Computed values

initially bare amorphous InGaZnO4, after adsorbing 3.4 HBr per nm², removal of one surface atom as ZnBr2(g), 1.16 nm² cell by rev-vdW-DF2//r2SCAN+rVV10 (remark: not checked against measurements; a rebuilt layer, which a real surface needn't reach; an upper bound; one patch of a glass that a learned potential made) → E_rem, lowest value among the sites found, any ligands sourced from the surface 3.48 eV
4H-SiC(0001), with one H on each top Si atom, after adsorbing 4.1 HCl per nm², removal of one surface atom as CCl4(g), simulation cell with a 0.98 nm² cross-section parallel to the surface by rev-vdW-DF2//r2SCAN+rVV10 (remark: not checked against measurements; a rebuilt layer, which a real surface needn't reach; an upper bound; on the hexagonally stacked one of this polytype's two terraces) → E_rem, lowest value among the sites found, any ligands sourced from the surface 10.72 eV
Br adsorbed on clean Cu(100), coverage 3.9 nm⁻², removal of one surface atom as CuBr(g), simulation cell with a 1.01 nm² cross-section parallel to the surface by rev-vdW-DF2//r2SCAN+rVV10 (remark: not checked against measurements; an upper bound) → E_rem, lowest value among the sites found, any ligands sourced from the surface 3.97 eV
HBr-treated Al2O3(0001) (alpha phase, bare before treatment, 10.2 molecules adsorbed per nm²), removal of one surface atom as H2O(g), simulation cell with a 1.37 nm² cross-section parallel to the surface by RPBE//r2SCAN+rVV10 (remark: not checked against measurements; a rebuilt layer, which a real surface needn't reach; an upper bound) → E_rem, lowest value among the sites found, any ligands sourced from the surface 0.42 eV
hydroxylated anatase TiO2(001) (4.7 nm⁻² terminal OH) with 4.7 nm⁻² adsorbed HF, removal of one surface atom as H2O(g), simulation cell with a 1.28 nm² cross-section parallel to the surface by r2SCAN+rVV10 (remark: not checked against measurements; a rebuilt layer, which a real surface needn't reach; an upper bound) → E_rem, lowest value among the sites found, any ligands sourced from the surface 0.98 eV
a-HfO2 (6.7 OH/nm²) with 1.7 HCl/nm² adsorbed, removal of one surface atom as H2O(g), simulation cell with a 1.20 nm² cross-section parallel to the surface by HSE06//r2SCAN+rVV10 (remark: not checked against measurements; an upper bound; one patch of a glass that a learned potential made) → E_rem, lowest value among the sites found, any ligands sourced from the surface 0.83 eV
I-adsorbed RuAl(110) (θ = 12.0 I/nm², initially adsorbate-free surface), removal of one surface atom as RuI4(g), simulation cell with a 1.00 nm² cross-section parallel to the surface by rev-vdW-DF2//r2SCAN+rVV10 (remark: not checked against measurements; a rebuilt layer, which a real surface needn't reach; an upper bound; r2SCAN+rVV10's magnetism here may be an artefact) → E_rem, lowest value among the sites found, any ligands sourced from the surface 2.82 eV
rearranged form of amorphous SiO2 with free OH, after adsorbing 2.8 HCl per nm², removal of one surface atom as H2O(g), 1.45 nm² cell by HSE06//r2SCAN+rVV10 (remark: not checked against measurements; a rebuilt layer, which a real surface needn't reach; an upper bound; one patch of a glass that a learned potential made) → E_rem, lowest value among the sites found, any ligands sourced from the surface 0.52 eV
initially bare wurtzite ZnO(10-10), after adsorbing 6.0 HBr per nm², removal of one surface atom as ZnBr2(g), 1.34 nm² cell by HSE06//r2SCAN+rVV10 (remark: not checked against measurements; a rebuilt layer, which a real surface needn't reach; an upper bound) → E_rem, lowest value among the sites found, any ligands sourced from the surface 0.76 eV
β-Si3N4(0001) (6.0 NH2/nm², 6.0 NH/nm²) after Cl substitution of 6.0 NH2/nm², removal of one surface atom as SiCl4(g), simulation cell with a 1.50 nm² cross-section parallel to the surface by rev-vdW-DF2//r2SCAN+rVV10 (remark: not checked against measurements; an upper bound) → E_rem, lowest value among the sites found, any ligands sourced from the surface 7.71 eV
initially bare AlN(10-10), after replacing 2.2 N per nm² by 3 Br each, removal of one surface atom as AlBr3(g), 0.93 nm² cell by RPBE//r2SCAN+rVV10 (remark: not checked against measurements; an upper bound) → E_rem, lowest value among the sites found, any ligands sourced from the surface 2.58 eV
initially bare Ge(100), with buckled dimers (p(2×2)), after adsorbing 3.1 O per nm², removal of one surface atom as GeO(g), 1.28 nm² cell by rev-vdW-DF2//r2SCAN+rVV10 (remark: not checked against measurements; a rebuilt layer, which a real surface needn't reach; an upper bound) → E_rem, lowest value among the sites found, any ligands sourced from the surface 2.32 eV
initially bare InP(110), after adsorbing 16.3 H per nm², removal of one surface atom as InH(g), 1.47 nm² cell by rev-vdW-DF2//r2SCAN+rVV10 (remark: not checked against measurements; a rebuilt layer, which a real surface needn't reach; an upper bound) → E_rem, lowest value among the sites found, any ligands sourced from the surface 2.27 eV
H adsorbed on clean Mo(110), coverage 3.6 nm⁻², removal of one surface atom as Mo(g), simulation cell with a 0.84 nm² cross-section parallel to the surface by rev-vdW-DF2//r2SCAN+rVV10 (remark: not checked against measurements; an upper bound) → E_rem, lowest value among the sites found, any ligands sourced from the surface 8.17 eV
Cl adsorbed on clean Pt(110), coverage 13.8 nm⁻², removal of one surface atom as PtCl3(g), simulation cell with a 0.87 nm² cross-section parallel to the surface by RPBE//r2SCAN+rVV10 (remark: not checked against measurements; a rebuilt layer, which a real surface needn't reach; an upper bound) → E_rem, lowest value among the sites found, any ligands sourced from the surface 1.26 eV
initially bare diamond(100), with symmetric dimers (2×1), after adsorbing 4.0 O per nm², removal of one surface atom as CO2(g), 1.01 nm² cell by rev-vdW-DF2//r2SCAN+rVV10 (remark: not checked against measurements; a rebuilt layer, which a real surface needn't reach; an upper bound; its electronic state is in doubt; r2SCAN+rVV10's magnetism here may be an artefact) → E_rem, lowest value among the sites found, any ligands sourced from the surface 1.44 eV